1. amorphous SiO2 slab with 2.1 –OSiMe3/nm² and 2.1 OH/nm² on its surface, C atom (in C3H6O; bonded to O and 2 C, and to C of the surface) of reacted acetone (turned into C4H9O (with CH3 from the slab, on Si)), coverage 0.69 per nm²: HSE06 ΔSCF on r2SCAN+rVV10 geometries (remark: not checked against measurements; one small patch, and a learned potential made the glass; the surface is metastable, as it has a lower form; other products may be lower) core-level C 1s binding-energy shift (relative to C bonded to O and 2 C in gaseous acetone) -2.33 eV
2. Ru(0001) fully covered with fcc-site H, C atom (in C12H31MoN4, which has no bond to the surface; bonded to 3 H and N; C-N 1.45 Å) of reacted Mo(NtBu)2(NMe2)2 (turned into C12H31MoN4 (with H from the slab, with no bond to the surface)), coverage 0.63 per nm²: PBEsol ΔSCF on r2SCAN+rVV10 geometries (remark: not checked against measurements; other products may be lower; a charge-transfer final state, so the main line may lie higher) core-level C 1s binding-energy shift (relative to C bonded to 3 H and N in gaseous Mo(NtBu)2(NMe2)2, after adding the adsorbate-free surface's work function) 0.12 eV